Simulation summary

A Ga atom (bonded to 4 O at 1.82 to 1.88 Å) (the 2nd highest in coupling of 3 such) in amorphous InGaZnO4 of low density (4.75 g/cm³) (defect-free, quenched sample 2) was studied in HSE06 on r2SCAN geometries (remark: such values missed their lab check; a learned potential made the glass), where its quadrupole coupling C_Q of ⁷¹Ga equals 13.1 MHz.